Calculated properties

At the PET-OMAD-S (machine-learned potential) level, Hg₂Cd₂SeTe₃ (space group Fmm2) (remark: without LO-TO splitting) shows a top zone-centre optical mode of 173 1/cm.
At the optB88-vdW level, InAl2BP4 (space group P3m1) shows a calculated VBM–CBM gap of 0.23 eV.
At the rev-vdW-DF2 level, AlB₂N₃ (space group Cm) (+1% (001) biaxial strain) shows a strain energy per atom of 2.691 meV atom⁻¹ and an avg. in-plane stress (+ = tension) of 5.014 GPa.
At the rev-vdW-DF2 level, Hf₂Ta₃Pt (space group R3̄m) (remark: without LO-TO splitting) shows a top zone-centre optical mode of 244 1/cm.
At the PBEsol level, Na₃SbSe₄ (space group I4̄2m) shows a calculated VBM–CBM gap of 1.43 eV.
According to SevenNet-l3i5 (machine-learned potential), WTiSi3C5 (space group P3m1) (-0.8% uniaxial strain along [11-20]) has a lowest zone-center optical phonon frequency (negative if imaginary) of 54.52 1/cm.
At the PBEsol+DMFT level, Ni₄N (space group Pm3̄m) shows a calculated VBM–CBM gap of 0.00 eV.
At the HISS+SOC level, La6AsP3Se2 (space group C2) (+1.6% biaxial strain in the (100) plane) shows a volume per atom of 28.6 Å^3/atom.
At the PBEsol level, Rb₂HgGeSe₄ (space group I4̄2m) (-1.5% (100) biaxial strain, out-of-plane dimension fixed) shows a lowest zone-center optical phonon frequency (negative if imaginary) of 33.81 1/cm, a mean high-frequency relative permittivity of 6.318 and an isotropically averaged refractive index n(λ → ∞) of 2.514.
According to rVV10, AtI₃ (space group Cmc2₁) has a lowest zone-center optical phonon frequency (negative if imaginary) of 22.86 1/cm.
According to PBEsol, Mg₃BN₃ (space group P6₃/mmc) (+0.8% (101̄0) biaxial strain) (remark: without LO-TO splitting) has a top zone-centre optical mode of 1804 1/cm.
At the PBEsol level, CsNaO (space group P4/nmm) shows a volume per atom of 21.1 Å^3/atom.